First-principles data

1. amorphous SiO2 with 4.1 OH per nm², pivalic acid adsorbed, 1.45 nm² cell, gas at 10 Pa: transition-state theory on rev-vdW-DF2//r2SCAN+rVV10 (remark: not checked against measurements; one patch of a glass that a learned potential made; the slab has a lower form) log10 of the equilibrium fractional coverage by the intact molecule at 250 °C, ignoring reactions -3.4
2. one Na atom on a substrate-free 1T-PtS₂ single layer with an isolated S vacancy in the upper atomic plane of S, at the transition state for passing through: r2SCAN+rVV10 z − z_mid, with z_mid the mid-plane of the sheet 0.16 Å, net atomic charge of Na from Bader analysis 0.81 e, Na magnetic moment (Hirshfeld) 0.03 μB, net spin moment 1 μB, closest Na–Pt distance 2.55 Å, closest Na–S distance 2.61 Å
3. the second transition state in the aqueous cleavage of the Ge-Ge bond of Ge(GeH3)(OH)2-GeH3 (a cluster model of germanium) by HF with acetic acid, 3 further explicit waters, etchant at 1 mol/L, its parts already together, associative path; at this point: Ge-Ge breaks and H transfer: B3LYP-D4/C-PCM Ge–Ge(leaving group) distance 3.621 Å, modulus of the imaginary frequency ωi 30 cm⁻¹
4. gaseous GeCl2(NHMe2)⁺, doublet, cation of: dichloro(dimethylamine)germanium: ωB97X-D3(BJ) centre-to-ligand Ge–Cl distance 2.107 Å, interatomic distance d(Ge-N) 2.006 Å, ∠Cl–Ge–Cl 114 °, Cl–Ge–N valence angle 102 °
5. ruthenium (Ru) [No. 194], ledge along [1̄21̄0] characteristic of vicinal planes tilted towards (0001) from the (101̄1) face, unreconstructed, terrace ending in a close pair of planes, one layer high, from the vicinal (20-23) surface with terraces 10.8 Å wide, lowest-energy edge termination in PBEsol, whose least coordinated atom is Ru with 7 neighbours, for the Ru atom with 8 neighbours within 3.15 Å: DFT (PBEsol) outward displacement from the bulk position normal to the vicinal surface -0.11 Å, mean bond-length relaxation (d − d_bulk)/d_bulk -1.4 %, occupied d-band center relative to the Fermi level -2.61 eV
6. InGaZnO₄ (amorphous), 10 non-hydroxyl O atoms (those within 4 Å of the defect) at interstitial H (charge -1; as a hydroxyl; nearest metals Ga at 2.5 Å, Ga at 2.5 Å, Zn at 2.6 Å, Zn at 3.0 Å and In at 3.3 Å): DFT (r2SCAN) (remark: not checked against measurements; a learned potential made the glass; it may ionize in a larger cell; metals trap two of the electrons, and in HSE06 such forms are almost never as stable as charge +1; includes a lasting rearrangement of the glass; without the cell's charged background, about 0.2 eV higher per unit of positive charge) mean initial-state ΔEB(O 1s) relative to the same atoms with no defect -0.30 eV
7. gaseous ZrI3⁺, singlet, cation of: zirconium triiodide: ωB97X-D3(BJ) zero-point energy EZP 0.065 eV
8. atomic H adsorbed on Si-terminated MnP-type RhSi(011) (axes b < a < c): RPBE//rev-vdW-DF2 (remark: the same calculation in rev-vdW-DF2 missed its lab check) E_form (ref. H₂(g)) -0.22 eV
9. wurtzite gallium nitride, Co on the Ga site (Co_{Ga}), charge 0, spin 2, about Cs symmetry, nucleus: Ga with 4 N at 1.94 to 1.96 Å, 3.18 Å from the atom with the most spin: hybrid DFT (HSE06) (remark: the isotropic part lacks core polarization) gallium-69 hyperfine parameter along the principal axis of weakest coupling 1.55 MHz, middle principal value of A(⁶⁹Ga) by magnitude 2.50 MHz, principal value of A(⁶⁹Ga) with the greatest magnitude 5.93 MHz
10. adsorbed TaF₅ on the clean (001) surface of C54-TiSi₂, coverage 0.64 per nm², intact: r2SCAN+rVV10 (remark: the thin slab distorts; the surface is metastable, as it has a lower form; at best metastable, as a reacted form is lower in r2SCAN+rVV10) substrate deformation energy E_def,sub 0.42 eV, adsorbate contribution to the deformation energy 2.69 eV, interaction energy between the deformed adsorbate and the deformed surface -5.73 eV, nonlocal dispersion component of E_ads -0.39 eV, ΔZPVE upon adsorption -0.01 eV, ω_max of the adsorbate (harmonic) 616 cm⁻¹
11. clean W(110) surface, tetrakis(tert-butoxo)hafnium adsorbed on a full inhibitor layer of butanethiol (bound by BuSH → C4H9* + S* + ½ H2; 2.7 per nm²), 1.48 nm² cell: transition-state theory on rev-vdW-DF2//r2SCAN+rVV10 (remark: not checked against measurements; the inhibitors move aside, over an unknown barrier; with estimated vibrations) log10[k_des,mol (s⁻¹)] at 150 °C 12.6
12. MnP-type nickel monosilicide [No. 62], Sc on the Ni site (Sc_{Ni}): DFT (r2SCAN) (remark: not checked against measurements) relaxation volume ΔV_rel 14.1 Å³, biaxial strain coefficient of the formation energy, (001) plane, tensile strain positive -134 meV/%, strain derivative of the defect formation energy under uniaxial tension along [100] -43 meV/%